Computed values

compound  symmetry  case  method  remark  result
Sc6Zn5Sn  -  thin (010)-oriented layer, ~7 Å thick ({110} of the parent cubic lattice), outermost Sc replaced by Zr  HSE  -  workfunction 3.91 eV
La3NPSb  No. 11  -  r²SCAN  -  cell parameter a 9.018 Å; b lattice parameter 4.365 Å; cell parameter along the c axis 9.645 Å; mass density 5.239 g/cm3; mean distance to the closest neighbouring atom 2.629 Å; interaxial angle β in the conventional cell 103.0 deg
Hf3S2Se3Te  No. 8  atomically thin sheet, layer number N = 1  r2SCAN+SOC  doubtful: it includes the strain energy of another functional's geometry  formation energy per atom -1.52 eV atom⁻¹
ZrAu2  -  thin (100)-oriented layer, film thickness ~7 Å  DFT-LDA  -  calculated electronic band gap 0.00 eV
Ca3PdAl3Ge2(10-10) surface  No. 189  6.0 Å thick film  r2SCAN+SOC  -  workfunction 3.34 eV
Ta2NbMo2S10  No. 8  atomically thin sheet, 2L  rVV10  -  mean density of states in a window of roughly ±0.2 eV centred on E_F 0.474 states/eV per atom
Ag9ZnIn2  No. 123  -  TASK  -  mean density of states in a window of roughly ±0.4 eV centred on E_F 0.270 states/eV per atom
Hf7TaC6N2  No. 8  neutral Ta antisite on the Hf site (site 6 of 7), periodic cell with 48 atoms  r²SCAN  -  mean density of states in a window of roughly ±0.4 eV centred on E_F 0.207 states/eV per atom
tetragonal WO3  No. 130  Ru on the W site, on 1 of 8 sublattice sites  GGA-PBEsol  doubtful: the moment doesn't fit the electron count, so bands are partly filled on this k-mesh  M_tot per cell 1.333 Bohr magnetons; maximum site-projected spin moment 0.508 Bohr magnetons
CaTaN2(10-10) surface  No. 166  4.5 Å thick film  r2SCAN+SOC  -  surface energy σ 2.63 J/m^2
In6NAs5  No. 8  -  HSE  -  calculated energy of the lowest unoccupied state relative to the highest occupied state 0.056 eV
SrPdIn  No. 187  neutral missing Sr atom, periodic cell with 36 atoms  r2SCAN+SOC  -  mean density of states in a window of roughly ±0.4 eV centred on E_F 0.589 states/eV per atom
W3Te4  No. 148  -  GGA-PBEsol  -  Voigt–Reuss–Hill shear modulus 19.03 GPa; Hill Young's modulus E_H 49.90 GPa; elastic constant C11 74.33 GPa; elastic constant C12 26.89 GPa; elastic constant C13 32.86 GPa; elastic constant C33 62.28 GPa
TaNb3W2C3  No. 156  neutral missing Nb atom (site 3 of 3), periodic cell with 36 atoms  HSE  -  mean density of states in a window of roughly ±0.4 eV centred on E_F 0.359 states/eV per atom
Hf4VN4(100) surface  No. 87  10.3 Å thick film  GGA-PBEsol  -  mean density of states in a window of roughly ±0.2 eV centred on E_F 0.538 states/eV per atom
BaGa  R-3m  neutral O interstitial, 28-atom cell  r2SCAN+rVV10  doubtful: the moment doesn't fit the electron count, so bands are partly filled on this k-mesh  calculated energy of the lowest unoccupied state relative to the highest occupied state 0.000 eV